| formula | symmetry | case | functional | remark | result |
|---|---|---|---|---|---|
| AlMe3 adsorbed on fluorinated α-Al2O3(0001), with 15.3 bridging F per nm² | - | 0.73 intact molecules per nm² | HSE06-D3//r2SCAN+rVV10 | not checked against measurements | adsorption energy relative to ½ Al2Me6 0.04 eV |
| amorphous 2:1:2 indium-gallium-zinc oxide | - | Zn atom (bonded to 4 O; 3.51 Å from the defect) at an O vacancy (charge 0; the missing O was bonded to 3 In; nearest metals In at 1.8 Å, In at 1.9 Å, In at 2.5 Å, In at 3.2 Å and Zn at 3.5 Å) | DFT (r2SCAN) | such values missed their lab check; a learned potential made the glass | ⁶⁷Zn NQCC (C_Q) 16.6 MHz; EFG asymmetry parameter η 0.42 |
| amorphous InGaZnO4 (cooled at 3 K/ps) | - | O atom (bonded to 1 In, 2 Ga and 1 Zn; 2.87 Å from the defect) at an O vacancy holding one H (charge +1; as H on metal; the missing O was bonded to 2 In, 1 Ga and 1 Zn; nearest metals Ga at 1.6 Å, Zn at 2.0 Å, In at 2.2 Å, In at 2.6 Å and Zn at 3.3 Å) | HSE06 on r2SCAN geometries | such values missed their lab check; a learned potential made the glass | ¹⁷O quadrupole coupling C_Q (eQV_zz/h) 2.08 MHz |
| cubic InAg<sub>2</sub>Mg | Fm-3m | geometry optimized at the r²SCAN level | DFT (r2SCAN) | the lattice has imaginary phonons at 295 K in one or more functionals | ⟨v<sub>F</sub>⟩ 14.7 ×10⁵ m/s |
| hydroxylated monoclinic HfO<sub>2</sub> (-111) facet with 2.3 terminal OH and 2.3 μ-OH groups per nm² | - | C atom (bonded to H and 3 F) of intact adsorbed CHF3, surface concentration Γ = 0.76 nm⁻² | PBEsol ΔSCF on r2SCAN+rVV10 geometries | its lab check passed, but had no case like this; less sure, as electrons probably drifted into a level that the hole pulls down | E<sub>B</sub>(C 1s) (adsorbate-free surface E<sub>vac</sub> = 0, calibrated to one experimental line) 297.37 eV |
| gas-phase ion-pair formation e⁻ + n-C4H10 → CH3CHCH2CH3⁺ + H⁻ + e⁻ | - | parent molecule: butane | PBE0-D3(BJ)//ωB97X-D3(BJ) | not checked against measurements | thermochemical reaction threshold ΔE(0 K) 10.59 eV |
| the gas-phase dissociation HfOCl2⁻ → HfOCl + Cl⁻ | - | - | ωB97M-V//ωB97X-D3(BJ) | not checked against measurements | reaction energy for dissociation at 0 K 3.53 eV |
| gaseous GeH2Cl2 | - | name: dichlorogermane | ωB97M-V without VV10//ωB97X-D3(BJ) | - | molecular dipole moment 2.01 D |
| isolated F⁰–Cd⁰ atom pair | - | energies in the center-of-mass system, classical scattering by the repulsive branch of the lowest state identified | scalar-relativistic CCSD(T) | not checked against measurements | momentum-transport cross section for collisions at 100 eV 3.12 Å²; momentum-transport cross section for collisions at 300 eV 1.83 Å²; momentum-transport cross section for collisions at 1000 eV 0.918 Å²; momentum-transport cross section for collisions at 3000 eV 0.426 Å² |
| HfF<sub>4</sub> on Ta-ended bare θ-TaN(0001) | - | 1.12 intact molecules per nm² | vdW-DF2 | the surface is metastable, as it has a lower form; at best metastable, as a reacted form is lower in r2SCAN+rVV10 | d<sub>min</sub>(Hf_ads-Ta_surf) 2.85 angstrom |
| gaseous CrBr | - | name: chromium monobromide | ωB97M-V//ωB97X-D3(BJ) | a ground state's spin is unsure | change in anion energy upon geometry optimization from the neutral structure -0.10 eV |
| amorphous In-Ga-Zn oxide (In:Ga:Zn = 2:1:1) | - | In atom (bonded to 5 O; 3.98 Å from the defect) at an O vacancy holding one H (charge +1; as H on metal; the missing O was bonded to 3 In and 1 Zn; nearest metals Zn at 1.9 Å, In at 2.1 Å, In at 2.5 Å, In at 2.6 Å and Zn at 3.5 Å) | HSE06 on r2SCAN geometries | such values missed their lab check, which had only other elements; a learned potential made the glass | ¹¹⁵In NQCC (C_Q) -176 MHz |